First-principles data

PBE run on ordered Cd0.5Zn0.25Hg0.25S0.5Se0.5 (space group #160), 1 + 1 superlattice finished: formation energy from the elements = -0.5 eV per atom
PBE run on Al2NP (space group #160) finished: formation energy from the elements = -0.7 eV per atom